[DD-RSH-CAM] 4H-SiC, Ba_Si, on the 2a site with 4 C neighbours at a mean 1.88 Å: shortest Ba–C bond length, q = +2 = 2.39 Å, off-center distance of the Ba dopant, charge state +2 = 0.01 Å, shortest Ba–C bond length, q = +1 = 2.39 Å, off-center distance of the Ba dopant, charge state +1 = 0.11 Å, shortest Ba–C bond length, q = 0 = 2.38 Å, off-center distance of the Ba dopant, charge state 0 = 0.15 Å
[DD-RSH-CAM] C [Fd-3m], Ba on C's site: shortest Ba–C bond length, q = +2 = 2.07 Å, off-center distance of the Ba dopant, charge state +2 = 0.06 Å, shortest Ba–C bond length, q = +1 = 1.93 Å, off-center distance of the Ba dopant, charge state +1 = 0.29 Å, shortest Ba–C bond length, q = 0 = 1.91 Å, off-center distance of the Ba dopant, charge state 0 = 0.33 Å